{"formula": "TiRuSi (titanium ruthenium silicide)", "sg": "P6̄2m", "xc": "SCAN", "remark": "doubtful: it includes the strain energy of another functional's geometry", "formation enthalpy [eV/atom]": -0.92}
{"formula": "AuSn₄ intermetallic", "sg": "I4₁/a", "xc": "BEEF-vdW", "remark": "doubtful: it includes the strain energy of another functional's geometry", "formation enthalpy [eV/atom]": 0.01, "expt.": "AuSn4 (phase not stated): formation enthalpy -9.25 kcal/mol (298.15 K)"}
{"formula": "ScBi₂S₄Cl", "sg": "C2/m", "xc": "r2SCAN+D3(BJ)-ATM", "remark": "doubtful: it includes the strain energy of another functional's geometry", "formation enthalpy [eV/atom]": -1.19}
{"formula": "BiAlTe₃ (bismuth aluminum telluride)", "sg": "P2₁/m", "xc": "PET-OMat-S (machine-learned potential)", "formation enthalpy [eV/atom]": -0.27}
{"formula": "SrMgGe (strontium magnesium germanide)", "sg": "Pnma", "xc": "SevenNet-0+D3(BJ) (machine-learned potential)", "formation enthalpy [eV/atom]": -0.59}
{"formula": "Ba₅Se₃STe", "sg": "Cm", "xc": "HSE06", "formation enthalpy [eV/atom]": -2.23}
{"formula": "Mg₂La₃Ag intermetallic", "sg": "P4/mmm", "xc": "r2SCAN", "formation enthalpy [eV/atom]": -0.17}
{"formula": "BaRhAg₂In₄ intermetallic", "sg": "R3̄m", "xc": "HSE06", "remark": "doubtful: it includes the strain energy of another functional's geometry", "formation enthalpy [eV/atom]": -0.34}
{"formula": "Zr3Fe2Ir", "sg": "P4/mmm", "xc": "SOGGA", "remark": "doubtful: it includes the strain energy of another functional's geometry", "formation enthalpy [eV/atom]": -0.39}
{"formula": "V₅Ga₂Si (vanadium gallium silicide)", "sg": "I4/mcm", "xc": "r2SCAN", "formation enthalpy [eV/atom]": -0.33}
{"formula": "Cs₄Zn₃CdAs₄ (cesium zinc cadmium arsenide)", "sg": "I4̄2m", "xc": "LDA", "remark": "doubtful: it includes the strain energy of another functional's geometry", "formation enthalpy [eV/atom]": -0.44}
{"formula": "Al₈P₅BiAs₂", "sg": "Pm", "xc": "SCAN", "remark": "doubtful: it includes the strain energy of another functional's geometry", "formation enthalpy [eV/atom]": -0.58}
{"formula": "BaCaMg4Au6", "sg": "I4/mmm", "xc": "HSE06", "formation enthalpy [eV/atom]": -0.55}
{"formula": "Be4SiC3N8", "sg": "C2", "xc": "PET-OMAD-S+D3(BJ) (machine-learned potential)", "formation enthalpy [eV/atom]": -0.76}
{"formula": "Pd₆Cu₆InSn₂ intermetallic", "sg": "C2/m", "xc": "PBEsol", "formation enthalpy [eV/atom]": -0.26}
{"formula": "A15 V3Si", "sg": "Pm-3n", "xc": "PET-OMat-S (machine-learned potential)", "formation enthalpy [eV/atom]": -0.47, "expt.": "formation enthalpy -36 kcal/mol (298 K)"}
{"formula": "Hg₈SeS₃Te₄", "sg": "C2", "xc": "PBEsol", "formation enthalpy [eV/atom]": -0.15}
{"formula": "TaSiTe", "sg": "P4/nmm", "xc": "r2SCAN+rVV10", "remark": "doubtful: it includes the strain energy of another functional's geometry", "formation enthalpy [eV/atom]": -0.42}
{"formula": "Y₂Rh₂Zn intermetallic", "sg": "Immm", "xc": "HSE06", "remark": "doubtful: it includes the strain energy of another functional's geometry", "formation enthalpy [eV/atom]": -0.94}
{"formula": "Au₄Ag₂Cd₃ intermetallic", "sg": "C2/m", "xc": "r2SCAN+SOC", "remark": "doubtful: it includes the strain energy of another functional's geometry", "formation enthalpy [eV/atom]": -0.12}
{"formula": "As₂SO", "sg": "P1̄", "xc": "SCAN+rVV10", "formation enthalpy [eV/atom]": -0.43}
{"formula": "W₄Se₅Te₃", "sg": "P3m1", "xc": "MS2", "remark": "doubtful: it includes the strain energy of another functional's geometry", "formation enthalpy [eV/atom]": -0.37}
{"formula": "Mg4Pd5Au", "sg": "P4/mmm", "xc": "AM05", "remark": "doubtful: it includes the strain energy of another functional's geometry", "formation enthalpy [eV/atom]": -0.59}
{"formula": "MoVSeTe₃", "sg": "C2/m", "xc": "LDA", "remark": "doubtful: it includes the strain energy of another functional's geometry", "formation enthalpy [eV/atom]": -0.31}